Computed values

- NdGa₂ (0001) on a HfS₂ (0001) substrate: r2SCAN+rVV10 closest atomic contact across the interface 2.67 angstrom, potential step due to the interface dipole -1.59 eV
- amorphous CaSiO3 on GaN: r2SCAN with hybrid band edges (remark: a learned potential made the glass) valence-edge offset (hole barrier) 1.486 eV
- RhSi (110)/AlInP₂ (112) [zincblende (110)]: r2SCAN+rVV10 with HSE06 band edges (remark: this method failed a lab check: a barrier's change between two metals on one substrate) n-type Schottky barrier 1.01 eV, p-type Schottky barrier 1.18 eV
- NiSi (001) on a Cu₂O (110) substrate: r2SCAN+rVV10 (remark: this method failed a lab check: work of separation) work of separation 2.22 J m⁻²
- cubic CdSe (110) deposited on InGaAs₂ (100) [zincblende (110)]: HSE06 hybrid DFT (remark: not checked against measurements) valence-band edge of CdSe above that of InGaAs₂ -0.96 eV, conduction-band edge of CdSe above that of InGaAs₂ -0.16 eV
- Ga0.125In0.875As/Al0.1875In0.8125As heterojunction on a (001) Al0.1875In0.8125As substrate: HSE06 with spin–orbit coupling conduction-band edge of Al0.1875In0.8125As above that of Ga0.125In0.875As 0.245 eV, valence-band edge of Ga0.125In0.875As above that of Al0.1875In0.8125As 0.123 eV, theoretical bandgap of Ga0.125In0.875As 0.349 eV, theoretical bandgap of Al0.1875In0.8125As 0.717 eV
- Zr₃Ga₂ deposited on O-terminated diamond (110): r2SCAN meta-GGA areal energy density of the interface -5.19 J m⁻²
- LaSb₅O₁₂ (10-14) on a ScTaO₄ (110) substrate: r2SCAN+rVV10 work of separation 1.10 J m⁻², closest atomic contact across the interface 1.99 angstrom, potential step due to the interface dipole 0.02 eV
- ZrTe (11-20) on a Bi₂Te₃ (0001) substrate: r2SCAN+rVV10 (remark: this method failed a lab check: work of separation) work of separation 0.82 J m⁻²
- amorphous Ti₀.₆La₀.₄O₁.₁N₀.₄₇ in contact with GaN: r2SCAN with hybrid band edges (remark: a learned potential made the glass; this method failed a lab check: barrier for electrons) conduction-edge offset (Ti₀.₆La₀.₄O₁.₁N₀.₄₇ relative to GaN) 0.689 eV
- SrN₂O₆ (100) deposited on ZnTiO₃ (10-14): r2SCAN+rVV10 with HSE06 band edges valence-band edge of SrN₂O₆ above that of ZnTiO₃ -1.22 eV, conduction-band edge of SrN₂O₆ above that of ZnTiO₃ -0.20 eV
- R-3m Y2C(10-14) on C2/c Cu6Sn5(001): r2SCAN+rVV10 work of separation 2.16 J m⁻², closest atomic contact across the interface 2.00 angstrom, work function of Y₂C minus that of Cu₆Sn₅ -1.59 eV
- TiAl₃ (001) on an AlGaAs₂ (100) [zincblende (110)] substrate: r2SCAN+rVV10 closest atomic contact across the interface 2.62 angstrom, potential step due to the interface dipole -0.38 eV
- PtSn deposited on AlN (0001): r2SCAN meta-GGA areal energy density of the interface 2.20 J m⁻²
- TaO₂ (100)/BaO₂ (001): r2SCAN+rVV10 with HSE06 band edges (remark: this method failed a lab check: a barrier's change between two metals on one substrate) n-type Schottky barrier 2.85 eV, p-type Schottky barrier 1.00 eV
- crystalline Au₃Ru gate on amorphous Al₂O₃, with 2 interfacial O atoms per nm²: r2SCAN meta-GGA (remark: a learned potential made the glass; this method failed its lab check) EWF 5.696 eV
- NiB deposited on 4H-SiC (0001): r2SCAN meta-GGA areal energy density of the interface 1.57 J m⁻²
- crystalline IrTa on amorphous Al2O3 with 7 O/nm² between them: r2SCAN meta-GGA (remark: a learned potential made the glass; this method failed its lab check) EWF 5.027 eV
- MgGeP₂ (110) deposited on MgSiAs₂ (110): HSE06 hybrid DFT (remark: not checked against measurements) valence-band edge of MgGeP₂ above that of MgSiAs₂ -0.37 eV, conduction-band edge of MgGeP₂ above that of MgSiAs₂ -0.04 eV
- P-4m2 AlGaAs2(100) [zincblende (110)] on Ibam SiSe2(010): r2SCAN+rVV10 with HSE06 band edges valence-band edge of AlGaAs₂ above that of SiSe₂ 0.87 eV, conduction-band edge of AlGaAs₂ above that of SiSe₂ -0.04 eV
- HfGeO₄ (001) deposited on Y₂Ti₂O₇ (100): r2SCAN+rVV10 with HSE06 band edges valence-band edge of HfGeO₄ above that of Y₂Ti₂O₇ 0.28 eV, conduction-band edge of HfGeO₄ above that of Y₂Ti₂O₇ 2.02 eV
- P63mc InN(10-10) on P42/mnm MgF2(101): r2SCAN+rVV10 work of separation 0.68 J m⁻², closest atomic contact across the interface 2.16 angstrom, potential step due to the interface dipole -0.34 eV
- tetragonal YSi₂ (101) on an AgInTe₂ (110) substrate: r2SCAN+rVV10 closest atomic contact across the interface 2.49 angstrom, potential step due to the interface dipole -0.67 eV
- ZnO (11-20) on an AlP (110) substrate: r2SCAN+rVV10 work of separation 1.56 J m⁻², closest atomic contact across the interface 1.76 angstrom, potential step due to the interface dipole -0.58 eV
- Si (110) deposited on AlGaAs₂ (100) [zincblende (110)], coincidence cell 2: r2SCAN+rVV10 with HSE06 band edges (remark: not checked against measurements) valence-band edge of Si above that of AlGaAs₂ 0.07 eV, conduction-band edge of Si above that of AlGaAs₂ -0.56 eV
- amorphous Al0.7Si0.3O1.65 on InP: r2SCAN with hybrid band edges (remark: a learned potential made the glass; this method failed its lab check) conduction-edge offset (Al₀.₇Si₀.₃O₁.₆₅ relative to InP) 3.497 eV, valence-edge offset (hole barrier) 3.041 eV
- Tb deposited on CdSe (000-1): r2SCAN with HSE06 band edges (remark: this method failed a lab check: a barrier's change between two contacts on one III–V crystal; this method failed a lab check: a barrier's change between two nitrides or other such compounds on Si or Ge; 4f levels left out) n-type Schottky barrier -0.24 eV, p-type Schottky barrier 1.65 eV
- Ta₂AlC deposited on Si (111): r2SCAN meta-GGA areal energy density of the interface 1.26 J m⁻²
- MnIr (112) on a CaPtO₃ (110) substrate: r2SCAN+rVV10 closest atomic contact across the interface 1.78 angstrom, potential step due to the interface dipole -0.89 eV
- SrSnO₃ (010) deposited on LaOS (201): r2SCAN+rVV10 with HSE06 band edges valence-band edge of SrSnO₃ above that of LaOS -3.20 eV, conduction-band edge of SrSnO₃ above that of LaOS -2.14 eV
- amorphous Sc₀.₇Hf₀.₃O₁.₆₅ in contact with 1L WS₂: r2SCAN with hybrid band edges (remark: a learned potential made the glass; this method failed its lab check) conduction-edge offset (Sc₀.₇Hf₀.₃O₁.₆₅ relative to WS₂) 2.224 eV, valence-edge offset (hole barrier) 1.654 eV
- La on 3C-SiC(001): r2SCAN meta-GGA areal energy density of the interface 0.91 J m⁻²